Compound & Functional & Remark & Shortest adatom–Cu bond length at the global-minimum site [angstrom] & Perpendicular height over the clean surface's highest atom, in the most favorable site [angstrom] & Bader charge in the most favourable adsorption site [e] & Hirshfeld spin moment (absolute value) of the adsorbed atom at its global-minimum adsorption site [Bohr magnetons] \\
\hline
one adsorbed Ir atom on a (110)-oriented Cu substrate compressed by 1.5% along both in-plane directions & r2SCAN+rVV10 & the adatom is metastable, as it's lower once it enters or rearranges the surface & 2.43 & 1.17 & -0.55 & 0.00 \\